DFT results

Compound; System; Theory; Remark; Result
reaction cyclo[C(CH3)CH2CH2CHCH]* → MeCpH* + H* on Ir(111); MeCpH: 1-methylcyclopentadiene; r2SCAN+rVV10//rev-vdW-DF2; the same calculation in rev-vdW-DF2 missed its lab check; reaction barrier measured from the adsorbed reactant 0.22 eV
the gas-phase dissociative electron attachment e⁻ + MnCp(NH2) → Mn(NH2) + Cp⁻; -; PBE0-D3(BJ)//ωB97X-D3(BJ); "not checked against measurements; a ground state's spin is unsure"; 0 K thermochemical limit for the reaction 1.58 eV